First-principles data

Q: What does HSE06 give for MoCo4Ta5 in P4/mmm?
A: The formation energy is 0.19 eV per atom.

Q: What does TPSS give for SnGe5Se5Te in P2/m (remark: doubtful: it includes the strain energy of another functional's geometry)?
A: The formation energy is -0.26 eV per atom.

Q: What does LDA give for ZrTa2S2Se4 in P3m1?
A: The formation energy is -1.06 eV per atom.

Q: What does HSE06 give for Mg5Pt6Al in Immm?
A: The formation energy is -1.04 eV per atom.

Q: What does WC give for AlInTe2 in R-3m (remark: doubtful: it includes the strain energy of another functional's geometry)?
A: The formation energy is -0.29 eV per atom.

Q: What does r2SCAN give for Ru2SrO6 in P6_3/mcm?
A: The formation energy is -1.61 eV per atom.

Task: estimate the r2SCAN result for BaVAs2O8 in C2/m.
Answer: formation energy -2.13 eV per atom

Q: What does PET-OMat-S (machine-learned potential) give for a 2D slab of SnHfSSe3?
A: The formation energy is -0.85 eV per atom.

Task: estimate the MS0 result for La4SbP2Se in P2/m.
Answer: formation energy -1.74 eV per atom

Q: What does HSE06 give for PbBa2TeO6 in C2/m?
A: The formation energy is -1.98 eV per atom.

Task: estimate the HSE06 result for CuAuSb in P2_13 (remark: doubtful: it includes the strain energy of another functional's geometry).
Answer: formation energy 0.00 eV per atom

Q: What does BEEF-vdW give for CrZr4N5 in R-3m?
A: The formation energy is -1.41 eV per atom.

Q: What does r2SCAN+rVV10+SOC give for Cu4RbFr3 in Pmmm?
A: The formation energy is 0.60 eV per atom.

Task: estimate the SevenNet-0+D3(BJ) (machine-learned potential) result for C12H10Cl2CdN2O4 in P-1.
Answer: formation energy -0.46 eV per atom

Task: estimate the PBEsol result for SiNi3Ge2 in P3m1.
Answer: formation energy -0.22 eV per atom

Task: estimate the SevenNet-l3i5 (machine-learned potential) result for SnCdP2 in P-4m2.
Answer: formation energy -0.10 eV per atom
As measured, SnCdP2 (I-42d) has a formation enthalpy of -89.8 kJ/mol.